Compound & Space group & Theory & Result \\
\hline
Mg3EuGe3 & Cmcm, #63 & r2SCAN & electrons per atom (filled shells, Ge 4p) 3.7; band centre from the Fermi level (filled shells, Ge 4p) -3.05 eV \\
Cu2Rh & Cm, #8 & r2SCAN & electrons per atom (filled shells, Rh 4d) 8.4; band centre from the Fermi level (filled shells, Rh 4d) -2.63 eV; electrons per atom (filled shells, Cu 3d) 9.8; band centre from the Fermi level (filled shells, Cu 3d) -2.62 eV \\